Simulation summary

With DFT (r2SCAN), we obtain for Mg2ScOsO6 (C2/m) a mean atomic volume of 11.5 Å³/atom. With r²SCAN+rVV10, we obtain for Ag4BaS3 (P4/mmm) a mean atomic volume of 21.3 Å³/atom. With DFT (r2SCAN), we obtain for PON (P3_2) a mean atomic volume of 11.2 Å³/atom. With r²SCAN+D4, we obtain for SbAsBr5F3 (P1) a mean atomic volume of 28.6 Å³/atom. With DFT-PBE, we obtain for La2Ga2I (P6_3/mmc) a mean atomic volume of 28.6 Å³/atom. Calculations on LiCaVO4 (Imma) with DFT (r2SCAN) yield a mean atomic volume of 12.6 Å³/atom. With DFT (r2SCAN), we obtain for Mo2ReSi6 (I4/mmm) a mean atomic volume of 13.2 Å³/atom. With DFT (r2SCAN), we obtain for ScRhSi (Pnma) a mean atomic volume of 15.9 Å³/atom.